r²SCAN+rVV10 run on trigonal MgCdZnAsP (space group P3m1, #156) finished: magnetic moment = 0.00 μB/atom
r²SCAN+rVV10 run on monoclinic potassium gold sulfide (KAuS) (space group C2/m, #12) finished: magnetic moment = 0.00 μB/atom
DFT-r2SCAN run on hexagonal rubidium barium oxide (Rb2Ba2O) (space group P63/mmc, #194) (remark: the magnetic order is undecided) finished: magnetic moment = 0.00 μB/atom
DFT-r2SCAN run on wurtzite beryllium oxide finished: magnetic moment = 0.00 μB/atom
DFT-PBEsol run on rhombohedral Th4C3As (space group R-3m, #166) finished: magnetic moment = 0.00 μB/atom
r²SCAN+rVV10 run on orthorhombic LiPo4Te3 (space group Pbam, #55) finished: magnetic moment = 0.00 μB/atom
DFT-r2SCAN run on SrTaN2 (space group R-3m) finished: magnetic moment = 0.00 μB/atom
DFT-r2SCAN run on tetragonal Li2Nb5Pd intermetallic (space group P4/nmm, #129) finished: magnetic moment = 0.00 μB/atom
r²SCAN+rVV10 run on jacutingaite (HgPt2Se3) finished: magnetic moment = 0.00 μB/atom
r²SCAN+U run on orthorhombic thallium copper vanadium oxide (TlCuVO4) (space group Pna21, #33) finished: magnetic moment = 0.00 μB/atom
DFT-r2SCAN run on tetragonal magnesium molybdenum oxide (MgMo2O6) (space group P42/mnm, #136) finished: magnetic moment = 0.00 μB/atom
r²SCAN+rVV10 run on tetragonal SrCuPF (space group P4/mmm, #123) finished: magnetic moment = 0.00 μB/atom
DFT-r2SCAN run on monoclinic BaLaScZrO6 (space group Pc, #7) finished: magnetic moment = 0.00 μB/atom
DFT-HSE06 run on tetragonal CdIn2GeP4 (space group I-42m, #121) finished: magnetic moment = 0.00 μB/atom
DFT-r2SCAN run on trigonal lithium aluminum nitride (Li15Al2N2) (space group P3m1, #156) finished: magnetic moment = 0.00 μB/atom
r²SCAN+rVV10 run on monoclinic ordered FeSe1.5S0.5 (space group Pm, #6) finished: magnetic moment = 0.00 μB/atom
DFT-r2SCAN run on Re8RuOs (space group C2) finished: magnetic moment = 0.00 μB/atom
DFT-r2SCAN run on monoclinic lanthanum neodymium oxide (La4Nd2O9) (space group C2/m, #12) (remark: 4f moments left out) finished: magnetic moment = 0.00 μB/atom
r²SCAN+rVV10 run on zinc-blende manganese telluride finished: magnetic moment = 0.00 μB/atom
PBE0 run on LuHgF5 (space group P63/m) finished: magnetic moment = 0.00 μB/atom
DFT-PBEsol run on rhombohedral Sc7As4Te3 (space group R-3m, #166) finished: magnetic moment = 0.00 μB/atom
r²SCAN+rVV10 run on CsDySiS4 (space group P212121) (remark: 4f moments left out) finished: magnetic moment = 0.00 μB/atom
r²SCAN+U run on monoclinic lead tungsten oxide (Pb2WO5) (space group C2/m, #12) finished: magnetic moment = 0.00 μB/atom
r²SCAN+rVV10 run on tetragonal K5(O2)Br3 (space group P4/mmm, #123) finished: magnetic moment = 0.00 μB/atom
DFT-r2SCAN run on rhombohedral potassium yttrium hafnium nitride (KYHf2N4) (space group R-3m, #166) finished: magnetic moment = 0.00 μB/atom
DFT-r2SCAN run on monoclinic NaCa2Lu2AsS4 (space group C2/m, #12) finished: magnetic moment = 0.00 μB/atom
HSE06+D3 run on rhombohedral magnesium bismuth antimonide (Mg3BiSb) (space group R3m, #160) finished: magnetic moment = 0.00 μB/atom
DFT-r2SCAN run on hexagonal vanadium aluminum carbide (V12Al3C8) (space group P63/mcm, #193) finished: magnetic moment = 0.00 μB/atom
DFT-r2SCAN run on Al3B (space group R-3m) finished: magnetic moment = 0.00 μB/atom
DFT-r2SCAN run on cubic thallium radium oxide (TlRaO3) (space group Pm-3m, #221) finished: magnetic moment = 0.00 μB/atom
r²SCAN+rVV10 run on orthorhombic cesium rubidium vanadium telluride (CsRb2VTe4) (space group P212121, #19) finished: magnetic moment = 0.00 μB/atom
DFT-r2SCAN run on trigonal chromium nickel antimonide (CrNiSb2) (space group P-3m1, #164) finished: magnetic moment = 0.00 μB/atom